Calculated properties

When chromium(II) bromide (CrBr$_{2}$) [P$\bar{1}$, triclinic] (biaxial ε$_{∥}$ = +1%, (001) plane) is calculated with DFT-LDA, the total magnetic moment per atom is 0.00 μB/atom.
We ran DFT (PBEsol) on BaPbSn$_{2}$O$_{6}$ [P4/mmm, tetragonal] and found that its electron band mass is 0.22 m_e.
When Au$_{5}$HI$_{4}$ [I4/mmm, tetragonal] is calculated with DFT-LDA, the atomic volume is 28.6 Å³ per atom.
We ran GW (G0W0 from PBE) on molybdenum(VI) oxide-II [P2$_{1}$/m, monoclinic] (uniaxial strain ε = +1.6% along [010]) and found that its calculated band gap E$_{g}$ is 3.04 eV. As measured, unstrained MoO3 (α) has a band gap of 3.0 eV (approximate, reported values vary from 2.7 to 3.2 eV).
When TaNb$_{4}$CN$_{4}$ [Amm2, orthorhombic] (pressurized to 12 GPa) is calculated with rev-vdW-DF2, the calculated band gap E$_{g}$ is 0.00 eV.
We ran PBE+U on La$_{2}$PbZrO$_{6}$ [R$\bar{3}$, rhombohedral] and found that its directional harmonic mean hole mass ⟨1/m$_{h}$*⟩⁻¹ is 0.939 m_e, its arithmetic mean of the Voigt and Reuss shear moduli is 43.16 GPa, its E$_{VRH}$ is 111.2 GPa, its second-order elastic constant C$_{11}$ is 187.3 GPa and its second-order elastic constant C$_{12}$ is 94.49 GPa.
When Ti$_{2}$CoCu [P4/mmm, tetragonal] is calculated with EAM (force field) (remark: without LO-TO splitting), the highest phonon wavenumber at q = 0 (without LO–TO splitting) is 268 cm^-1.
When PFeNi2O6 [R3] is calculated with DFT-LDA (remark: doubtful: it includes the strain energy of another functional's geometry), the ΔE$_{f}$ is -1.54 eV atom⁻¹.
When Zn$_{2}$SSe [P$\bar{4}$m2, tetragonal] is calculated with PET-OMat-S (machine-learned potential), the B$_{0}$ is 62 GPa.
We ran MACE-MPA-0 (machine-learned potential) on Ti$_{2}$PtNiSi$_{4}$ [Pm, monoclinic] (biaxial ε$_{∥}$ = -1.6%, (001) plane) and found that its atomic volume is 14.5 Å³ per atom.
When Hf$_{2}$ZrO$_{6}$ [P$\bar{3}$m1, trigonal] is calculated with DFT (PBE) (remark: doubtful: it includes the strain energy of another functional's geometry), the ΔE$_{f}$ is -3.48 eV atom⁻¹.
We ran r2SCAN meta-GGA on TaSn$_{2}$S$_{6}$ [P$\bar{3}$m1, trigonal] and found that its electronic density of states near the Fermi level (within about 0.2 eV) is 0.222 states/eV per atom.